Experimentally, unstrained Sb2S3 (Pnma) has a smallest direct gap of 1.72 eV (single crystal, direct, optical absorption). stibnite (antimony(III) sulfide) (+3% biaxial strain in the (001) plane) was studied in r2SCAN+D3(BJ), where its calculated smallest direct gap equals 1.405 eV.